Calculations on Mg(Al)-Sc(Al) in wurtzite AlN (No. 186) (charge 0, spin 1/2, about Cs symmetry, nucleus: N with 2 Al at 1.84 Å, 1 Mg at 1.99 Å and 1 Sc at 2.05 Å, 3.22 Å from the atom with the most spin) with HSE06 hybrid DFT yield an isotropic ¹⁴N hyperfine coupling a of 3.17 MHz, an axial ¹⁴N hyperfine coupling b (A∥ = a + 2b) of 4.04 MHz, a quadrupole coupling eQVzz/h of ¹⁴N of -0.60 MHz, a field-gradient asymmetry η of 0.25, a net spin on the atom (in its Voronoi cell) of 0.077 electrons and a net s spin on the atom (in its PAW sphere) of 0.002 electrons.